Calculated properties

We ran PBE0-D3(BJ)//ωB97X-D3(BJ) on the gas-phase ion-pair formation e⁻ + CuCp(NCMe) → CuCp⁻ + MeCN⁺ + e⁻ (NCMe: acetonitrile) (remark: not checked against measurements; a structure keeps a stray imaginary mode) and found that its thermochemical onset at 0 K is 12.48 eV.